DFT-r2SCAN gives orthorhombic Co1 Ta1 V1 (space group Amm2) a mean Bader charge (Ta) of 0.59 e, a mean Bader charge (V) of 0.33 e and a mean Bader charge (Co) of -0.92 e.

DFT-r2SCAN gives Y2Ag2Zn15 (space group R-3m) a mean Bader charge (Y) of 1.65 e, a mean Bader charge (Ag) of -0.41 e and a mean Bader charge (Zn) of -0.16 e.

DFT-r2SCAN gives trigonal Hf1 Nb3 V8 (space group P3m1) a mean Bader charge (Hf) of 1.08 e, a mean Bader charge (Nb) of 0.31 e and a mean Bader charge (V) of -0.25 e.

DFT-r2SCAN predicts that cubic Fe7 Ge6 Sc4 (space group Im$\bar{3}$m) has a mean Bader charge (Sc) of 1.54 e, a mean Bader charge (Fe) of -0.20 e and a mean Bader charge (Ge) of -0.79 e.

DFT-r2SCAN gives PdCu14Zn (space group Amm2) a mean Bader charge (Pd) of -0.47 e, a mean Bader charge (Cu) of 0.01 e and a mean Bader charge (Zn) of 0.31 e.

DFT-r2SCAN predicts that orthorhombic In1 S5 Sc7 (space group Cmcm) has a mean Bader charge (Sc) of 1.47 e, a mean Bader charge (In) of -2.01 e and a mean Bader charge (S) of -1.66 e.

r2SCAN+rVV10 gives Y4GaTe3 (space group P2/c) a mean Bader charge (Y) of 1.66 e, a mean Bader charge (Ga) of -2.22 e and a mean Bader charge (Te) of -1.48 e.

DFT-r2SCAN gives orthorhombic Al2 Pd1 Sr1 (space group Cmcm) a mean Bader charge (Sr) of 1.34 e, a mean Bader charge (Pd) of -3.03 e and a mean Bader charge (Al) of 0.84 e.